Task: estimate the r2SCAN result for tetragonal Zr2Si2AsTe (P4/nmm).
Answer: density ρ 6.23 g/cm^3, E_hull (compound itself excluded from the hull) 54 meV atom⁻¹, crystal binding energy relative to isolated atoms 5.15 eV/atom and D(EF) 0.31 per eV per atom